We ran AM05 on AuCa2Pd (Fm-3m) (remark: without LO-TO splitting) and found that its highest-frequency Γ mode without LO–TO splitting is 214 1/cm. We ran DFT-PBEsol on ordered Ti0.5Hf0.5Ir (P4/mmm) and found that its average volume per atom is 16 Å^3/atom. We ran vdW-DF3-opt1 on MoPd (Pmma) and found that its average volume per atom is 15 Å^3/atom. We ran PBEsol+DMFT on CoF6Ga (R-3) and found that its largest lasting magnetic moment of any d shell in the paramagnetic regime is 3.818 μ_B and its largest equal-time local magnetic moment of any d shell is 3.840 μ_B.